| crystal | case | method | remark | SOC correction to EV − EF in a rigid-band model of the pristine host at equal hole density [eV] |
|---|---|---|---|---|
| c-Ge (Fd-3m) at a substitutional Zn doping level of 6.8×10²⁰ cm⁻³ (atomic fraction 1.56%) | periodic array of neutral dopants, at the undoped r2SCAN lattice, conduction band edge taken at L | r²SCAN | not checked against measurements | 0.092 |
| SiGe:Be (F-43m, N_Be = 7.3×10²⁰ cm⁻³, 3.12% of Ge sites) | ordered alloy supercell, periodic charge-neutral doping, pristine r2SCAN lattice constants | r²SCAN | not checked against measurements | 0.056 |